DFT results

When Zn2STe (P-4m2, #115) is calculated with HSE06, the theoretical smallest direct gap is 1.925 eV.
In experiments on unstrained SiC (3C, F-43m), the smallest direct gap is 6.0 eV (298 K). When 3C-SiC (F-43m) (+1.6% uniaxial strain along [110]) is calculated with LDA, the theoretical smallest direct gap is 4.392 eV.